the t-ZrO2 (100)/olivine-type beryllium aluminate (101) interface was studied in r2SCAN+rVV10, where its interface separation energy equals 2.55 J/m2, its shortest film–substrate distance equals 1.56 angstrom and its interfacial dipole energy equals 0.32 eV.

iron (110)/tungsten trioxide (−101) was studied in r2SCAN+rVV10, where its interfacial separation equals 1.34 angstrom.

the lead/gallium nitride (000-1) metal-semiconductor junction was studied in DFT-r2SCAN, where its interface energy equals 1.38 J/m2.

Within r2SCAN+rVV10, aluminum (111)/anatase-structured titanium dioxide (101) is found to have an interfacial separation of 1.97 angstrom.

Within r2SCAN+rVV10, the orthorhombic copper zinc silicon sulfide (010)/monoclinic vanadium pentoxide (001) interface is found to have an interface separation energy of 0.67 J/m2, a shortest film–substrate distance of 1.94 angstrom and an interfacial dipole energy of -2.12 eV.

amorphous Ti0.8Ba0.2O1.8 on GaN was studied in dielectric-dependent PBE0 (remark: a learned potential made the glass), where its computed E_g (insulator) equals 5.034 eV.

Within r2SCAN with HSE06 band edges, ZrSi on InAs(001) (remark: this method failed a lab check: a barrier's change between two contacts on one III–V crystal; this method failed a lab check: a barrier's change between two nitrides or other such compounds on Si or Ge) is found to have an n-type barrier height of -0.41 eV and a p-type barrier height of 0.66 eV.

the cubic Nb3Al2C (100)/ferroelectric orthorhombic hafnium oxide (100) interface was studied in r2SCAN+rVV10 (remark: this method failed a lab check: work of separation), where its interface separation energy equals 2.19 J/m2.

Within r2SCAN+rVV10, the orthorhombic CaNb2O4 (010)/orthorhombic SrCaSi (101) interface is found to have an interface separation energy of 1.40 J/m2, a shortest film–substrate distance of 2.37 angstrom and an interfacial dipole energy of -0.61 eV.

Within r2SCAN+rVV10, the hexagonal PtSb (10-10)/cubic antiperovskite K3OI (100) interface (remark: this method failed a lab check: work of separation) is found to have an interface separation energy of 0.94 J/m2.

Within r2SCAN with HSE06 band edges, the Ni3Sn4/SiGe (110) metal-semiconductor junction (remark: this method failed its lab check) is found to have an n-type barrier height of 0.70 eV and a p-type barrier height of 0.34 eV.

Within a dielectric-dependent hybrid + spin-orbit coupling, PbGeO3/CaGeO3 on CaGeO3(001) (remark: this method failed a lab check: barrier for electrons) is found to have a conduction band discontinuity ΔE_c (positive if higher in CaGeO3) of 1.935 eV.

Within DFT-r2SCAN, F in Pt at 600 K is found to have a segregation energy at the most favorable site of -0.803 eV and a lattice volume expansion per solute atom of -3.879 Å³.

Within r2SCAN+rVV10, the tetragonal SrNb4O6 (001)/monoclinic lithium orthotantalate (001) interface is found to have a shortest film–substrate distance of 2.09 angstrom and an interfacial dipole energy of -0.52 eV.

F-43m CdS(100) on F-43m CdSe(100), fit 4 was studied in DFT-HSE06 (remark: this method missed its lab check), where its conduction band discontinuity ΔE_c (positive if higher in CdS) equals 0.20 eV.

Within DFT-r2SCAN, the YGa6/β-Ga2O3 (001) metal-semiconductor junction is found to have an interface energy of -0.73 J/m2.